Computed values

Formula  System  Theory  Remark  Initial-state O 1s core-level binding energy shift relative to the O average in the defect-free film [eV]  Initial-state ΔBE(O 1s) vs. the same atom without the defect [eV]
InGaZnO4 (amorphous, low density, 5.53 g/cm³)  O atom (bonded to 3 In and 1 Zn; 3.78 Å from the defect) at interstitial H (charge +1; as a hydroxyl; nearest metals Zn at 2.4 Å, In at 2.6 Å, In at 2.7 Å, Ga at 2.9 Å and In at 3.4 Å)  r2SCAN meta-GGA  not checked against measurements; a learned potential made the glass; includes a lasting rearrangement of the glass; without the cell's charged background, about 0.2 eV higher per unit of positive charge; with the core hole its sign may differ  0.25  0.00